Computed values

## ThAl2C2 (space group P-3m1, trigonal)
vdW-DF-cx results
calculated bandgap: 0.00 eV

## Cs3AgO (space group P6_3/mmc, hexagonal)
HSE06 results
average volume per atom: 44.1 Å³ per atom

## Hf2ReAg (space group P4/mmm, tetragonal)
PBEsol with the coupling to phonons results
electronic heat capacity coefficient γ_el: 9.71 mJ/(mol K²)

## LaY2Si2 (space group Cmmm, orthorhombic)
r²SCAN results
remark: the magnetic order is undecided
net spin moment: 0.07 μ_B/atom

## ReBe4Ge (space group F-43m)
PBEsol results
net spin moment: 0.00 μ_B/atom

## PdPtS2 (space group Pmmm, orthorhombic)
HSE06 results
calculated smallest direct gap: 1.20 eV

## K2MoCl6 (space group I4/mmm, tetragonal)
time-dependent LDA results
position of the main maximum of −Im(1/ε) in TD-DFT: 23.2 eV

## KInC4 (space group P6/mmm, hexagonal)
r²SCAN+rVV10 results
energy width ΔE of the transparent range above the lowest plasmon resonance: 0.00 eV
energy width of the hyperbolic regime: 0.43 eV
chroma: 25
lightness index L*: 66
a* value: -16
yellowness (b*): -18